{"formula": "Rb2AgRhCl6", "case": "(10-10) film, about 12 Å thick (on the ordered crystal's own axes), with Cs for the outermost Rb", "xc": "r2SCAN", "calculated direct band gap [eV]": 1.796}
{"formula": "In3As2Sb(010) slab", "sg": "Cmc21, No. 36", "case": "slab thickness = 11.4 Å", "xc": "HSE06", "calculated direct band gap [eV]": 1.082}
{"formula": "SnHfGe2O8(100) slab", "sg": "Imm2, No. 44", "case": "slab thickness = 9.8 Å", "xc": "r2SCAN+D3(BJ)", "calculated direct band gap [eV]": 1.634}
{"formula": "Ag2HgSnS3Te", "sg": "Cm", "case": "(010) surface, 16.3 Å film", "xc": "LDA", "calculated direct band gap [eV]": 0.555}